Computed values

Q: What does HSE (25% exact exchange, 33% in cubic BN) give for diamond (C), doped with 10^19.6 cm⁻³ B, grown at 1700 °C with 10^−1 bar of hydrogen, annealed at 600 °C (remark: hydrogen from H2 or its compound with the anion, whichever gives it the lower chemical potential)?
A: The acceptor ionisation energy is 0.318 eV.

Q: What does r2SCAN+rVV10 give for the Pd-Cu-Ag-Au compound Pd2CuAg4Au2 (space group C2/m, No. 12)?
A: The crystallographic density D_x is 12.79 g/cc, the energy relative to the most stable decomposition products is 50 meV/atom, the cohesive energy per atom is 3.76 eV per atom and the total DOS at the Fermi energy is 0.30 per eV per atom.